Compound, Space group, Case, Theory, Remark, Result
BFN, "Fm-3m, cubic", "neutral Fe vacancy, 40-atom supercell", r2SCAN meta-GGA, "not the ground state; doubtful: the moment doesn't fit the electron count, so bands are partly filled on this k-mesh", computed widest gap near the Fermi level 0.420 eV; computed gap between filled and empty levels 0.000 eV
InGaAs2, P-4m2, "neutral In-on-Ga antisite, 32-atom cell, from the pure elements", MS0, doubtful: it includes the strain energy of another functional's geometry, defect formation energy 0.2 eV